First-principles data

Sb on Si's site near the interface of nitrided SiO2 on the polar faces of 4H-SiC, 3.1 Å into 4H-SiC from interface 1, Si face (0001) of 4H-SiC against nitrided SiO2; HISS (remark: one site in one model; the same calculation in HSE06 missed its lab check); transition level above valence band of 4H-SiC (+1/0): 3.45 eV; transition level above valence band of 4H-SiC (0/-1): 3.54 eV
4H-SiC (space group P6₃mc) with 1.56% of the Si atoms replaced by S (7.6×10²⁰ cm⁻³), periodic dopant array (neutral), hexagonal site, first shell 4 C, lattice not relaxed for doping (undoped r2SCAN), Cs point group at the site, without SOC; LAK on r2SCAN geometries (remark: not checked against measurements; another form is close in energy, and other methods may prefer it); shift on doping of the fourth-lowest level into which the conduction band edge splits: 0.534 eV; spectral weight of the fourth-lowest level into which the conduction band edge splits: 7 %
the aqueous oxidation of the Si-Ge bond of Si(OH)-Ge at a corner of a ten-atom cage cut from silicon and capped with H, as on a (111) face, with Si elsewhere (a cluster model of SiGe) by H2O2, 3 further explicit waters, etchant at 1 mol/L, multistep oxidation; r2SCAN-D4/SMD//B3LYP-D4 (remark: this method missed its lab check; the change with temperature is unreliable; ωB97M-V's barriers for Ge and SiGe are far above those from measured etch rates); log10 of the Eyring rate per bond in s⁻¹ (80 °C, 1 mol/L of etchant): 2.1
Al(Me-amd)(C2H5)2 adsorbed on Al-terminated θ-CuAl2(001), Me-amd: N,N'-dimethylacetamidinate; optB88-vdW//rev-vdW-DF2 (remark: the same calculation in rev-vdW-DF2 missed its lab check on binding energies); harmonic free energy of adsorption at 10 Pa (200 °C): -0.23 eV; harmonic free energy of adsorption at 10 Pa (300 °C): 0.13 eV